crystal & system & functional & remark & result \\
\hline
unsupported ultrathin film of rutile-phase SnO$_2$ (P42/mnm) consisting of 4 cation planes parallel to (110) & 2 by 1 cell, each surface having taken up 2 HF for every 43 Å² & r²SCAN+rVV10 & not checked against measurements & effective co-ordination number of cation layer 1, counting inwards from each face and averaging the two 5.9; effective co-ordination number of cation layer 2, counting inwards from each face and averaging the two 6.0 \\
free-standing (011)-oriented film of polar orthorhombic HfO$_2$ (Pmn21, 5 cation layers thick) & indices for (a, b, c) = (3.4, 5.1, 3.8) Å, substitutional NH on O sites, 2 per 43 Å² on each side & r²SCAN+rVV10 & not checked against measurements; it may have no barrier to the lower form; only metastable & ECN of cation layer 1 from the P+ surface 5.6; ECN of cation layer 2 from the P+ surface 6.4; ECN of cation layer 3 from the P+ surface 6.3; ECN of cation layer 4 from the P+ surface 6.5; ECN of cation layer 5 from the P+ surface 5.6 \\
free-standing 8-cation-layer (11-20) slab of hexagonal P-3m1 La$_2$O$_3$ & planes indexed using lattice constants 3.9, 3.9, 6.1 Å, after adsorption of 4 H$_2$O on each face of the 41 Å² cell & r²SCAN+rVV10 & not checked against measurements; some molecules are loosely bound and turn easily; sensitive to the arrangement of H & effective coordination number in cation layer 1, counted from the surface with the higher vacuum level 6.0; effective coordination number in cation layer 2, counted from the surface with the higher vacuum level 6.1; effective coordination number in cation layer 3, counted from the surface with the higher vacuum level 5.8; effective coordination number in cation layer 4, counted from the surface with the higher vacuum level 6.0; effective coordination number in cation layer 5, counted from the surface with the higher vacuum level 6.0; effective coordination number in cation layer 6, counted from the surface with the higher vacuum level 5.8 \\
a free-standing (101) film of 5 cation layers cut from tetragonal (P42/nmc) ZrO2 & indexed on a 3.6 × 3.6 × 5.2 Å cell, with 4 × (O replaced by NH) on each face per 45 Å² cell & r²SCAN+rVV10 & not checked against measurements; sensitive to the arrangement of H & effective coordination number in cation layer 1, counted from the surface with the higher vacuum level 5.8; effective coordination number in cation layer 2, counted from the surface with the higher vacuum level 6.3; effective coordination number in cation layer 3, counted from the surface with the higher vacuum level 6.3; effective coordination number in cation layer 4, counted from the surface with the higher vacuum level 6.2; effective coordination number in cation layer 5, counted from the surface with the higher vacuum level 5.8 \\
a free-standing (011) film of 8 cation layers cut from polar orthorhombic (Pca21) Hf0.5Zr0.5O2 & polar axis c, Hf and Zr in alternate planes, at +1.5% biaxial strain, bare & r²SCAN+rVV10 & not checked against measurements; it may have no barrier to the lower form; only metastable & ECN of cation layer 1 from the P+ surface 4.4; ECN of cation layer 2 from the P+ surface 6.3; ECN of cation layer 3 from the P+ surface 6.5; ECN of cation layer 4 from the P+ surface 6.5; ECN of cation layer 5 from the P+ surface 6.3; ECN of cation layer 6 from the P+ surface 6.4 \\
free-standing fluorite (Fm-3m) CeO$_2$(111) slab with 5 cation layers & under -2% biaxial strain, clean surfaces & r²SCAN+rVV10 & not checked against measurements & effective co-ordination number of cation layer 1, counting inwards from each face and averaging the two 7.0; effective co-ordination number of cation layer 2, counting inwards from each face and averaging the two 8.0; effective co-ordination number of cation layer 3, counting inwards from each face and averaging the two 7.9 \\